Relaxed structures from a DFT study of an As vacancy near the interface of Al2O3 on cation-terminated In0.5Ga0.5As(001)

They can include metastable forms and reference structures, such as a clean host or a free molecule. Learned potentials proposed many of the starting structures, and made any amorphous part.

A periodic cell (Al116As95Ga56H4In56O196, charge -1), relaxed in HSE06:
523
Lattice="11.849 11.7451 0 -11.849 11.7451 0 0.4268 0.5867 31.418" pbc="T T T"
In -5.337 5.656 0.036
In -5.347 17.39 0.039
Ga -2.765 3.141 0.085
O -3.996 10.586 0.135
O 7.871 10.589 0.13
In -11.341 11.858 0.096
In 0.498 11.856 0.088
Ga -2.773 14.888 0.092
Ga 2.668 15.086 0.239
Ga 2.676 3.325 0.256
In -0.438 6.624 0.282
In -0.438 18.376 0.29
In -5.716 11.81 0.471
In 6.148 11.804 0.47
Ga -2.889 9.277 0.85
Ga -8.919 9.185 0.864
Ga 2.927 9.174 0.853
Ga 8.969 9.278 0.852
As 4.392 4.757 1.543
As 4.398 16.509 1.532
As -1.589 4.721 1.664
As -4.216 13.567 1.675
As 7.659 13.558 1.668
As -1.606 16.473 1.671
As 1.695 1.687 1.849
As -4.316 7.47 1.771
As 1.548 7.48 1.831
As 1.692 13.443 1.822
As -4.314 19.213 1.762
As -1.304 10.782 1.882
As 10.556 10.783 1.885
As 1.544 19.247 1.851
As 4.439 10.635 2.02
As -7.425 10.659 2.04
In 0.062 3.245 3.142
In -5.93 15.029 3.12
In 0.048 14.985 3.119
In 5.952 15.035 3.086
Ga 3.1 6.096 3.222
Ga -2.828 12.123 3.232
Ga 9.045 12.121 3.248
Ga 3.109 17.851 3.205
Ga -2.948 6.087 3.27
In -5.846 8.983 3.292
In 6.016 8.969 3.297
In 0.087 9.126 3.32
Ga -2.974 17.829 3.284
Ga -8.841 12.13 3.45
Ga 3.023 12.128 3.387
In 0.099 20.907 3.353
As 7.651 10.546 4.635
As -4.219 10.56 4.636
As 1.699 16.384 4.636
As -1.512 1.857 4.735
As -4.299 4.63 4.715
As 1.69 4.651 4.672
As -7.504 7.617 4.745
As -1.538 7.591 4.693
As 4.349 7.613 4.742
As -1.542 13.614 4.713
As 4.485 13.569 4.715
As -4.365 16.406 4.749
As -1.53 19.334 4.682
As 1.69 10.591 4.763
As -7.412 13.602 4.788
As -10.176 10.608 4.865
Ga -2.891 9.095 6.143
Ga 8.978 9.081 6.146
In -5.817 12.019 6.139
In 6.06 12.019 6.132
In 0.049 12.087 6.145
In 0.112 17.878 6.117
Ga -2.873 3.248 6.234
In -5.856 6.147 6.165
In 0.101 6.151 6.16
Ga 3.037 9.135 6.203
Ga -2.935 14.989 6.204
Ga 3.058 14.973 6.173
In 0.065 0.415 6.276
Ga 3.021 3.278 6.286
In 5.896 6.134 6.266
Ga -8.813 9.103 6.252
As -4.257 7.63 7.615
As 7.596 7.627 7.617
As 1.666 7.683 7.598
As -1.547 10.602 7.593
As 4.452 10.584 7.626
As 10.325 10.562 7.624
As 1.688 13.498 7.63
As -1.503 16.441 7.621
As 4.415 16.427 7.649
As -1.444 4.66 7.682
As -7.421 10.587 7.659
As -4.284 13.501 7.669
As 7.617 13.474 7.653
As 1.664 19.34 7.653
As 1.606 1.907 7.824
As 4.232 4.804 7.822
In 0.025 9.108 9.042
Ga -2.832 6.172 9.055
In -5.846 9.08 9.11
In 6.044 9.122 9.1
Ga -8.854 12.036 9.093
Ga -2.89 12.024 9.109
Ga 3.053 12.016 9.101
Ga 8.975 12.002 9.126
In -5.888 15.041 9.08
In 0.08 14.956 9.095
In 6.03 14.964 9.113
Ga -2.864 17.916 9.079
Ga 3.049 17.88 9.107
In 0.052 20.825 9.088
Ga 2.773 6.313 9.388
In 0.113 3.437 9.528
As -4.187 4.684 10.545
As -1.371 7.488 10.545
As 1.675 10.52 10.531
As -7.385 13.443 10.549
As -4.213 16.433 10.548
As 4.492 7.663 10.572
As -10.19 10.533 10.556
As -4.171 10.465 10.569
As 7.622 10.544 10.596
As 10.305 13.449 10.601
As -1.487 13.463 10.577
As 4.417 13.497 10.563
As 1.665 16.436 10.569
As -1.506 19.345 10.586
As 4.434 19.316 10.577
In 0.687 5.79 11.187
In -5.768 6.122 12.046
In 6.071 6.176 12.02
Ga -2.782 8.936 12.016
Ga 3.025 9.015 12.002
Ga 8.956 9.038 12.05
In -5.734 11.974 12.024
In 0.115 11.974 12.044
In 11.899 11.971 12.038
In 6.046 12.057 12.027
Ga -2.843 14.966 12.009
Ga 3.041 14.967 12.009
Ga 3.014 20.771 11.977
Ga -2.801 3.26 12.081
In 0.096 17.891 12.076
Ga -8.565 14.637 12.292
As -1.301 4.796 13.327
As 1.62 7.415 13.308
As -7.431 10.488 13.362
As 4.391 10.524 13.366
As 4.45 4.669 13.47
As -1.492 10.451 13.474
As 10.312 10.48 13.52
As -4.191 13.521 13.482
As 1.658 13.544 13.483
As 7.625 13.562 13.494
As -1.483 16.392 13.542
As 4.434 16.403 13.481
As 1.598 1.74 13.554
As -4.156 7.541 13.564
As -4.2 19.318 13.594
As 1.673 19.376 13.558
Ga -8.757 11.957 14.797
Ga 3.065 11.998 14.777
Ga 3.01 6.12 14.892
In 0.011 8.841 14.91
In -5.824 9.096 14.863
In 5.978 9.144 14.878
Ga -2.827 11.988 14.884
Ga 8.977 12.044 14.897
Ga 3.072 17.852 14.94
In 0.005 3.317 15.031
Ga -2.732 5.978 14.98
In -5.839 14.914 14.991
In 5.972 14.929 15.002
In 0.092 14.958 15.077
Ga -2.822 17.805 15.072
In -0.036 20.73 15.055
As 1.57 10.627 16.16
As 1.6 22.418 16.244
As 4.49 7.551 16.342
As -4.383 10.734 16.296
As 7.449 10.755 16.31
As -7.321 13.215 16.333
As 4.507 13.214 16.34
As 4.533 19.292 16.376
As 1.767 4.681 16.464
As -1.464 13.326 16.471
As 10.378 13.368 16.46
As -4.203 16.279 16.53
As 7.677 16.264 16.493
As 1.767 16.437 16.487
As -1.435 7.406 16.63
As -1.451 19.178 16.682
Ga 2.894 9.036 17.396
Ga 2.926 20.77 17.417
Ga -3.059 9.08 17.472
Ga 8.755 9.097 17.49
Ga 3.075 14.644 17.637
Ga -8.767 14.653 17.626
In -5.387 6.414 17.779
In 6.394 6.442 17.78
In 0.406 0.523 17.989
In 0.433 12.212 17.981
Ga -2.966 14.543 17.993
Ga 8.869 14.56 17.994
O 1.55 7.973 18.168
O 1.55 19.729 18.168
In 0.493 6.176 18.264
In -5.737 12.118 18.27
In 6.094 12.135 18.275
In 0.5 17.927 18.297
O -4.432 8.133 18.379
O 7.374 8.148 18.381
O 1.638 2.12 18.587
O 1.626 13.846 18.586
O -3.988 13.225 18.926
O 7.855 13.228 18.925
O -7.5 15.07 18.947
H -2.213 3.692 19.026
O 4.343 15.072 18.952
H -2.198 15.435 19.01
O -8.983 9.995 19.093
O 2.836 10.01 19.076
O -3.06 10.137 19.098
O 8.771 10.137 19.118
O 3.405 6.014 19.516
O 3.394 17.76 19.518
Al 1.385 8.965 19.59
O -7.465 12.435 19.601
O 4.366 12.441 19.605
Al 1.393 20.725 19.592
O 0.745 4.626 19.749
Al -4.586 9.276 19.736
Al 7.236 9.284 19.747
O -6.075 10.242 19.663
O 5.748 10.243 19.673
Al 4.605 4.828 19.792
O 0.746 16.36 19.76
Al 4.6 16.578 19.789
O -5.756 17.569 19.78
O 6.091 17.567 19.777
O -0.301 9.344 19.852
O -0.186 11.77 19.911
O 11.663 11.769 19.913
O -0.298 21.087 19.853
Al 1.186 2.963 20.068
Al -1.629 10.628 20.113
Al 10.219 10.627 20.118
Al -7.762 10.778 20.142
Al 4.062 10.781 20.134
Al 1.179 14.693 20.069
O -0.027 6.964 20.466
O -0.032 18.698 20.467
Al -7.435 13.987 20.573
Al 4.407 13.99 20.577
Al -3.802 13.218 20.746
Al 8.046 13.219 20.743
O -0.341 2.497 20.826
O -0.347 14.239 20.832
O -5.536 13.953 20.898
O 6.309 13.953 20.898
Al 3.134 6.807 20.994
O 2.311 8.319 20.951
Al 3.13 18.553 20.997
O 2.301 20.06 20.955
O 2.634 2.933 21.088
O -2.242 12.225 21.105
O 9.608 12.228 21.105
O 2.629 14.673 21.09
Al 0.492 5.516 21.231
O -4.617 8.197 21.181
O 7.23 8.201 21.187
Al 0.492 17.253 21.241
Al -5.616 6.704 21.344
Al 6.234 6.704 21.347
Al -0.802 8.339 21.336
Al -0.799 20.081 21.338
O -2.226 9.526 21.395
O -7.058 15.764 21.378
O 4.785 15.767 21.376
O -2.217 21.273 21.403
O -3.24 14.837 21.496
O 8.609 14.836 21.495
Al -0.387 12.569 21.598
Al 11.464 12.573 21.599
O -8.618 10.622 21.795
O 3.219 10.628 21.791
Al -1.513 3.279 21.942
O -4.463 11.937 21.926
O 7.387 11.937 21.924
Al -1.515 15.022 21.95
Al -5.099 15.431 21.906
Al 6.75 15.429 21.903
O 2.155 5.658 21.984
O 4.59 6.925 21.98
O 2.154 17.403 21.99
O 4.589 18.672 21.978
O -0.851 4.908 22.222
O -7.502 12.942 22.17
O 4.345 12.945 22.176
O -0.854 16.65 22.231
O -4.878 17.181 22.349
O 6.972 17.18 22.345
Al 3.104 4.083 22.433
O -10.567 12.669 22.379
O 1.277 12.669 22.382
Al 3.103 15.826 22.434
O -1.916 7.388 22.469
Al -3.319 8.545 22.483
O 0.378 9.04 22.526
Al 2.193 9.252 22.463
O -1.916 19.131 22.468
Al -3.316 20.292 22.485
O 0.379 20.783 22.529
Al 2.195 20.997 22.466
Al -5.823 12.839 22.61
Al 6.026 12.838 22.608
Al -2.825 11.49 22.796
Al 9.026 11.491 22.794
Al -8.94 12.113 22.811
Al 2.906 12.116 22.812
O -0.94 11.43 22.996
O 10.912 11.432 22.997
O -0.805 2.338 23.267
O -0.808 14.082 23.274
O -5.277 14.438 23.353
O 6.572 14.439 23.351
Al -1.526 6.024 23.481
Al -1.531 17.771 23.487
O 1.644 3.745 23.608
O 2.921 8.102 23.625
O -3.261 9.957 23.65
O 1.64 15.49 23.608
O 2.921 19.847 23.627
O 4.191 4.762 23.691
O 8.589 9.959 23.651
O 4.189 16.506 23.692
Al 1.062 2.062 23.779
Al 3.842 6.565 23.793
O -4.216 7.686 23.825
Al -0.006 10.221 23.805
Al 1.058 13.807 23.782
Al 3.838 18.307 23.792
O -4.213 19.434 23.828
Al -0.005 21.966 23.805
Al -4.519 5.981 24.027
O -2.958 12.893 23.956
O 8.895 12.895 23.951
Al -4.528 17.731 24.034
O 1.825 10.327 24.059
O 1.827 22.072 24.059
O -2.856 5.176 24.239
O -2.862 16.924 24.243
O -0.065 6.357 24.442
O -5.633 12.208 24.379
O 6.22 12.208 24.379
O -9.018 13.03 24.354
O 2.828 13.031 24.356
O -0.067 18.103 24.444
Al -4.463 13.515 24.587
Al 7.389 13.515 24.583
Al 1.218 5.106 24.723
O 5.302 6.817 24.739
Al 1.215 16.851 24.724
O 5.296 18.558 24.741
Al -1.509 13.443 24.922
Al 10.342 13.443 24.919
Al -3.643 8.945 25.084
Al 8.207 8.947 25.086
Al 2.431 8.974 25.085
Al 2.432 20.72 25.087
O 0.272 1.46 25.233
O 2.661 5.943 25.245
O -0.792 9.565 25.233
O 0.27 13.205 25.237
Al -6.786 16.428 25.244
Al 5.065 16.438 25.244
O -5.023 16.544 25.241
O 6.83 16.547 25.239
O 2.657 17.687 25.244
O -0.791 21.311 25.233
O -5.466 9.556 25.392
O 6.385 9.558 25.397
O -2.346 7.575 25.55
O -2.345 19.321 25.552
Al -3.285 4.153 25.724
Al -0.42 7.773 25.7
Al -3.288 15.899 25.724
Al -0.419 19.52 25.703
O -1.58 3.374 25.808
O -1.584 15.119 25.807
Al -6.426 8.168 25.888
Al 5.425 8.17 25.892
Al -5.731 11.24 25.865
Al 6.12 11.243 25.867
Al -8.125 13.227 25.879
Al 3.724 13.233 25.88
O -3.978 14.27 26.042
O 7.875 14.27 26.036
O -7.208 14.8 25.965
O 4.641 14.807 25.967
O 1.274 8.318 26.204
O 3.754 8.767 26.208
O 1.274 20.065 26.207
O 3.754 20.51 26.211
O 1.062 4.317 26.31
O -2.069 12.261 26.3
O 9.782 12.262 26.297
O 1.058 16.062 26.311
O -7.233 11.835 26.541
O 4.619 11.843 26.543
O -3.227 9.714 26.676
O 8.624 9.715 26.677
Al -1.532 10.518 26.69
Al 10.318 10.519 26.69
Al 0.772 1.06 26.836
Al 0.771 12.807 26.84
O 4.548 5.381 26.907
O 4.547 17.133 26.908
Al 2.641 5.121 27.016
Al 2.639 16.868 27.013
Al -0.394 3.676 27.104
O -0.689 6.583 27.057
Al -2.452 6.673 27.056
O -5.264 7.493 27.088
O 6.59 7.488 27.086
O 0.279 11.189 27.062
O -9.425 13.247 27.119
O 2.424 13.249 27.12
Al -0.398 15.422 27.103
O -0.688 18.331 27.061
Al -2.452 18.418 27.058
O 0.28 22.934 27.062
O -4.866 12.066 27.221
O 6.986 12.068 27.224
O -3.124 5.075 27.256
O -3.123 16.819 27.257
Al -3.363 13.058 27.387
Al 8.489 13.063 27.387
Al 2.628 8.109 27.59
Al 2.629 19.854 27.593
Al -6.982 15.432 27.734
Al 4.866 15.439 27.735
O -0.264 2.076 27.878
O -0.267 13.823 27.88
O 1.942 6.47 27.978
Al -4.198 8.865 28.023
Al 7.655 8.865 28.023
O 1.941 18.215 27.978
Al 5.611 6.355 28.132
Al 5.607 18.107 28.136
O 3.119 3.827 28.206
O -1.001 9.473 28.207
O 3.117 15.576 28.203
O -0.998 21.215 28.205
O 4.186 7.581 28.405
O -5.769 9.728 28.441
O 6.084 9.719 28.44
Al -6.409 12.138 28.357
Al 5.445 12.148 28.359
O 4.184 19.331 28.416
Al 0.284 6.223 28.452
O -2.968 7.493 28.462
O -6.92 13.863 28.47
O 4.93 13.871 28.473
O -3.11 14.452 28.522
O 8.718 14.456 28.521
O -5.587 16.39 28.481
O 6.258 16.4 28.486
Al 0.284 17.969 28.456
O -2.967 19.236 28.465
Al 0.4 10.419 28.609
Al 0.403 22.16 28.608
O -0.069 4.51 28.692
O 1.995 9.543 28.679
Al -3.849 16.002 28.727
Al 7.994 16.008 28.727
O -0.076 16.256 28.691
O 1.996 21.285 28.683
Al -8.748 13.717 28.755
Al 3.1 13.723 28.755
O -2.587 12.106 28.863
O 9.273 12.111 28.86
O -8.112 11.919 29.138
O 3.74 11.924 29.14
Al -1.207 13.126 29.253
Al 10.663 13.114 29.256
Al -6.632 8.588 29.431
Al 5.216 8.581 29.426
Al -1.841 8.499 29.452
O -3.383 9.544 29.491
O 8.472 9.546 29.488
Al -1.838 20.244 29.453
O -0.384 7.21 29.681
O -0.044 11.763 29.729
O -0.383 18.953 29.688
O -0.034 23.5 29.734
O -5.654 7.136 29.759
O 6.188 7.125 29.76
Al -8.794 10.492 29.761
Al 3.056 10.494 29.756
Al -3.767 11.191 29.789
Al 8.094 11.194 29.785
O -5.324 12.053 29.844
O 6.534 12.052 29.841
O 1.736 2.136 29.916
O 1.734 13.89 29.915
Al 0.658 3.544 30.029
Al 0.65 15.292 30.028
O -3.537 4.777 30.448
O -3.541 16.516 30.448
O -0.946 2.683 30.556
O -7.644 9.402 30.59
O 4.201 9.396 30.579
O -0.954 14.432 30.561
H -7.708 15.003 30.7
H 4.139 15.033 30.683
O 1.504 4.65 31.077
O 1.493 16.41 31.069
O -1.412 8.806 31.181
O -9.679 10.793 31.246
O 2.169 10.793 31.241
O -1.405 20.557 31.18
